Computed values

formula  symmetry  case  theory  remark  result
gas-phase ion-pair formation e⁻ + [GaH3]2 → GaH3⁺ (as loosely held pieces) + GaH3⁻ + e⁻  -  -  r2SCAN-D4//ωB97X-D3(BJ)  not checked against measurements  thermochemical threshold Eth(0 K) 10.88 eV
bare tungsten(110)  -  inhibitor layer of diethyl sulfide (bound by Et2S → C2H5S* + C2H5*), surface cell area 1.48 nm², 0.7 molecules nm⁻²  r2SCAN+rVV10  -  mean d(S-W) of the bonds to the surface 2.43 Å; mean Bader charge summed over the atoms of a molecule's largest adsorbed fragment -0.63 e; Δμz of the cell relative to the uninhibited surface, with z along the outward normal and positive meaning positive end outward 0.85 e Å
oxidative addition Co(CH2CHCH2)(CO)2(g) + SiH2Cl2(g) → CoH(CH2CHCH2)(SiHCl2)(CO)2(g)  -  -  r2SCAN-D4//ωB97X-D3(BJ)  the same calculation in ωB97M-V missed its lab check on transition metals' reaction enthalpies; a species has a lower, rearranged form; the bond is only partly broken in the product  enthalpy of reaction at 298 K -60.3 kJ/mol
bare AlN(10-10)  -  surface Al atom (bonded to 3 N, and to F of the adsorbate; 0.1 Å above the adsorbate-free surface's top heavy atom; Al-N 1.84 to 1.91 Å, Al-adsorbate F 1.71 Å; one of 2 alike) beside reacted WF6 (split into F4W (on Al and N) and 2 × F (on Al)), coverage 1.08 per nm²  PBEsol ΔSCF on r2SCAN+rVV10 geometries  its lab check passed, but had no case like this; its calibration, in a metal, may not carry over; other products may be lower  Al 2p3/2 XPS binding energy referred to the vacuum level of the surface before adsorption and calibrated to a single measured peak 78.41 eV
OH-terminated α-cristobalite SiO2(101) bearing 4.9 single Si–OH groups per square nanometer  -  N atom (in C4H15HfN2O3Si; bonded to 2 C, Si and Hf) of the adsorbed product of the step Hf-O-H* + SiH(NMe2)3 → Hf-O-SiH(NMe2)2* + HNMe2 (earlier: HfCl4 binds at O-H and loses Cl as HCl, then H2O replaces the grafted group's Cl with OH, releasing HCl (three times)), surface coverage 0.61 nm⁻²  PBEsol ΔSCF on r2SCAN+rVV10 geometries  not checked against measurements; the product may have lower forms  N 1s core-level shift (CLS) referenced to N with 2 C and one Si as bonded neighbors in the free tris(dimethylamino)silane (3DMAS) molecule 1.02 eV
formation of Si(NH2)2(OSiH3)(OP(O)(OH)2) and SiH3(NH2) from Si(NH2)2(OSiH3)(NHSiH3) and H3PO4 in water  -  purely implicit solvation in pure water, undissociated molecules at 1 M  r2SCAN-D4/SMD//B3LYP-D4  checked against only a few measurements  Gibbs free energy of reaction at 25 °C -62.4 kJ/mol
tetragonal ditantalum silicide (Ta2Si)  I4/mcm  missing Si atom (v_Si)  DFT-r2SCAN  not checked against measurements  saddle-point volume minus initial-state volume for a jump along c 2.7 Å³; Vineyard attempt frequency along c 3.0 THz; absolute value of the imaginary vibrational frequency at the transition state for the jump along the c axis 5.7 THz
reaction Me-amd* → CH3NC(CH2)NCH3* + H* on Si-terminated MnP-type RhSi(011) (axes b < a < c)  -  Me-amd: N,N'-dimethylacetamidinate  harmonic transition-state theory on RPBE//rev-vdW-DF2  -  decadic logarithm of the forward rate coefficient in s⁻¹ at 200 °C -1.8; decadic logarithm of the forward rate coefficient in s⁻¹ at 300 °C 0.7; decadic logarithm of the forward rate coefficient in s⁻¹ at 400 °C 2.5; log10 of the reverse rate constant in s⁻¹ at 300 °C, per site at unit coverages 8.8
bare m-HfO2(-111) surface  -  ordered monolayer of the thiol C4H10S (R-SH → RS* + H*, R = butyl, H* on a surface anion), 2.29 molecules/nm², 1 per cell  BEEF-vdW on rev-vdW-DF2 geometries  this kind of calculation missed its lab check; such changes were mostly too negative  coating-induced vacuum level shift without band bending -0.71 eV
Al(CH3)3 adsorbed on Al-terminated θ-CuAl2(001) precovered with 6.8 CH3 per nm²  -  1.46 nm² cell  r2SCAN+rVV10//rev-vdW-DF2  the same calculation in rev-vdW-DF2 missed its lab check on clean surfaces; the surface itself rearranges; it binds differently on the clean surface  ΔE_ads relative to the clean surface (positive = weaker adsorption) 0.57 eV
vacant O site near the interface of orthorhombic-phase HfO2(100) on amorphous SiO2  -  0.7 Å into the orthorhombic HfO2 from interface 1, total charge 0, reaction: among the atoms of the O vacancy + H2, a step that breaks O-Si and forms Hf-O and Hf-H  DFT-r2SCAN  one path at one site in one model; not checked against measurements  relative energy of the final state (zero: separated neutral site and H2 gas molecule) -1.43 eV
L11 PtCu  R-3m  relaxed using the r2SCAN functional  r2SCAN + spin-orbit coupling  -  ballistic conductance per unit area across the (0001) plane 0.449 ×10¹⁵ S/m²; ballistic conductance per unit area across the (10-10) plane 0.931 ×10¹⁵ S/m²; ballistic conductance per unit area across the (11-20) plane 0.975 ×10¹⁵ S/m²; ballistic conductance per unit area across the (10-11) plane 0.934 ×10¹⁵ S/m²
corundum (alumina)  -  vacancy–N defect pair (v_O–N_O), charge +1, C1 symmetry, local vibrational mode: the only one  DFT-r2SCAN  its lab check passed, but had no case like this  isotopic shift in harmonic frequency on replacing the defect's ¹⁴N with ¹⁵N -22.0 cm-1
reaction iPr-dad* → CH3CH(CH3)NCHCHNC(CH3)CH3* + H* on Al/Co-terminated CoAl(110)  -  iPr-dad: 1,4-diisopropyl-1,4-diazabutadiene  optB88-vdW//rev-vdW-DF2  the same calculation in rev-vdW-DF2 missed its lab check  activation energy from the adsorbed reactant 0.75 eV; ETS relative to the gas-phase reactant -2.44 eV
reaction Pt(CH3)2(cod)(g) + 2 SiH3Cl(g) → PtSi(s) + SiCl2(g) + 4 C2H2(g) + 5 H2(g) + 2 CH3(g)  -  cod: 1,5-cyclooctadiene  ωB97M-V with measured sublimation enthalpies and rev-vdW-DF2's formation energy of the solid  this method missed its lab check  ΔHr at 298 K 11.13 eV
diamond-cubic germanium  Fd-3m  interstitial He diffusion, path: the lowest for long-range travel, charge 0  DFT-PBEsol  -  activation energy for migration 0.55 eV
gaseous Ru(C2H4)(CO)⁻  -  anion of: carbonyl(ethylene)ruthenium  ωB97M-V//ωB97X-D3(BJ)  -  ground-state multiplicity 2
AP-stacked bilayer SnSe2 along the sliding path from AbC AcB to AbC BaC  -  under -2% biaxial strain, stacking listed bottom to top, anions in uppercase  rev-vdW-DF2  not checked against measurements; sensitive to the choice of valence shells  interlayer adhesion energy 18.65 meV/Å^2; sliding barrier ΔE 21.55 meV per unit cell; interlayer slip barrier per unit interface area 1.759 meV/Å^2; maximum interfacial shear stress between the sliding layers 409 MPa
clean Si(001)-(2×1) with a single substitutional Ge in the top layer, at the nearest equivalent site not directly bonded to the reaction site  -  reaction PH3(g) → PH2* + H* (dissociative adsorption) at the two atoms of one dimer (bare Si and bare Si), 2.36 nm² surface cell  rev-vdW-DF2//r2SCAN+rVV10  r2SCAN+rVV10 missed its lab check on barriers  TS energy vs. separated reactants -0.42 eV; Ea,rev 1.70 eV
reaction of HF(aq) with the low-k SiOCH model cluster Si(CH3)2(OH)-OSi(OH)3 that cleaves the Si–O bond  -  explicit solvation by 3 further H2O, 1 mol dm⁻³ etchant, by an associative mechanism  ωB97M-V/SMD//B3LYP-D4  this method missed its lab check  gas-phase electronic contribution to ΔG‡ at 25 °C 22.0 kJ/mol; continuum solvation contribution to the Gibbs energy of activation at 25 °C -6.5 kJ/mol; zero-point energy contribution to the Gibbs free energy of activation at 25 °C 13.5 kJ/mol; thermal enthalpy contribution to ΔG‡ at 25 °C -4.2 kJ/mol; activation entropy term −TΔS‡ at 25 °C 59.9 kJ/mol
layered hexagonal (held flat) ZnO with Mg on 66.7% of the cation sites  -  clamped to the wurtzite phase's (0001) plane at -1% biaxial strain, one quasi-random Mg32Zn16O48 cell  HSE06 on r2SCAN+rVV10 geometries  this method missed its lab check  theoretical VBM–CBM gap (counting any defect levels) 4.48 eV
a free-standing (110) film of 6 cation layers cut from tetragonal (P42/nmc) Hf0.5Zr0.5O2  -  indexed on a 3.6 × 3.6 × 5.2 Å cell, Hf and Zr in alternate planes, with 2 HF taken up on each face per 26 Å² cell  r2SCAN+rVV10  not checked against measurements; it may have no barrier to the lower form; only metastable  effective coordination number (ECoN) of cation layer 1, counted from the surface (average of the two surfaces) 7.6; effective coordination number (ECoN) of cation layer 2, counted from the surface (average of the two surfaces) 6.3; effective coordination number (ECoN) of cation layer 3, counted from the surface (average of the two surfaces) 6.8
the gas-phase dissociative electron attachment e⁻ + MoBr2(CO)2 → MoBr(CO)2 + Br⁻  -  -  ωB97M-V//ωB97X-D3(BJ)  not checked against measurements; a ground state's spin is unsure  thermochemical threshold Eth(0 K) 0.10 eV
the gas-phase reaction NbBr5 + H2O → NbBr4(OH) + HBr  -  -  ωB97M-V//PBE0-D3(BJ)  not checked against measurements  reaction enthalpy at 298 K -4.2 kJ/mol; Gibbs free energy change of the reaction at 298 K and 1 bar -8 kJ/mol; Gibbs free energy change of the reaction at 500 K and 1 bar -12 kJ/mol; Gibbs free energy change of the reaction at 700 K and 1 bar -16 kJ/mol
monoclinic YAl3N4  Cm  Zn substituting for Al (Zn_Al), ordered alloy, 2a site coordinated by 4 N at an average distance of 1.96 Å, under the growth conditions most favorable for this defect, Δμ_Zn = 0 eV and Δμ_Al = -2.23 eV relative to the elemental phases  r2SCAN with HSE06 band edges  the host itself is unstable; the chemical potentials are unsure; not checked against measurements  ΔEf(q = +3) with the Fermi energy at the VBM 0.50 eV; ΔEf(q = +2) with the Fermi energy at the VBM 1.08 eV; ΔEf(q = 0) with the Fermi energy at the VBM 1.50 eV; ΔEf(q = -1) with the Fermi energy at the VBM 2.47 eV; formation energy (EF = Eg/2) 0.62 eV
Ru(C2H5)(CO)* on Ru(10-15)  -  -  RPBE//rev-vdW-DF2  the same calculation in rev-vdW-DF2 missed its lab check  E_f (vs. Ru(s), CH4(g), H2O(g), H2(g)) 2.84 eV
(118) symmetric tilt boundary with tilt axis [1-10] in C11b MoSi2  -  -  r2SCAN + Landauer transport  this method missed its lab check on pure metals' clean boundaries; sensitive to the cell, as the crystal has few channels; may not be converged  areal resistance 10.2 fΩ m²; R̄ 57.7 %; Landauer conductance per unit area 0.05644 ×10¹⁵ S/m²
In-Zn-O in the amorphous phase (In:Zn at. ratio 1:3)  -  Zn atom (neighbours O at 1.94, 1.96 and 2.10 Å; H at 1.57 Å; nearest metal Zn at 2.82 Å; 1.57 Å from the defect) at an O vacancy holding one H (charge -1; as H on metal; the missing O was bonded to 1 In and 3 Zn; nearest metals In at 1.4 Å, Zn at 1.8 Å, Zn at 2.1 Å, Zn at 2.7 Å and Zn at 3.3 Å)  r2SCAN ΔSCF  not checked against measurements; a learned potential made the glass; it may ionize in a larger cell; metals trap two of the electrons, and in HSE06 such forms are almost never as stable as charge +1; without the cell's charged background, about 0.2 eV higher per unit of positive charge  Zn 2p core-level binding energy shift relative to the Zn average in the defect-free film -0.07 eV
amorphous InGaZnO4 of low density (4.75 g/cm³)  -  O atom (bonded to 1 Ga and 2 Zn; 3.24 Å from the defect) at an O vacancy (charge +2; the missing O was bonded to 1 In, 1 Ga and 1 Zn; nearest metals In at 2.4 Å, Zn at 2.5 Å, Ga at 3.0 Å, Ga at 3.4 Å and Zn at 3.8 Å)  DFT-r2SCAN  not checked against measurements; a learned potential made the glass; includes a lasting rearrangement of the glass; without the cell's charged background, about 0.2 eV higher per unit of positive charge; with the core hole its sign may differ  ΔEB(O 1s, initial state) with respect to the pristine-film O average -0.04 eV; initial-state O 1s core-level binding energy shift relative to the same atom in the defect-free structure 0.13 eV
amorphous phase of In-Ga-Zn-O with 2:2:1 cation stoichiometry  -  In atom (bonded to 6 O at 2.11 to 2.24 Å), melt-quench model no. 2, without defects  DFT-r2SCAN  such values missed their lab check, which had only other elements; a learned potential made the glass  QCC C_Q for In-115 135 MHz; η (EFG) 0.45
bare Cu(110)  -  reaction BuSH → SH* + C4H9* (BuSH = butanethiol), 1.08 nm² cell  rev-vdW-DF2//r2SCAN+rVV10  r2SCAN+rVV10 missed its lab check on barriers  activation energy Ea referenced to the adsorbed state 1.04 eV; apparent activation energy relative to the separated reactants -0.02 eV
4H-silicon carbide  -  H–Mg defect pair (H_i–Mg_Si), 4H polytype, charge +1, spin 1, on the quasi-cubic site of Si, about Cs symmetry, nucleus: Mg with 4 C at 2.10 to 2.16 Å, part of the defect, 2.13 Å from the atom with the most spin  r2SCAN on HSE06 geometries  the isotropic part lacks core polarization  ²⁵Mg isotropic hyperfine coupling constant 6.81 MHz; anisotropic ²⁵Mg hyperfine coupling constant b (A∥ = a + 2b) 1.37 MHz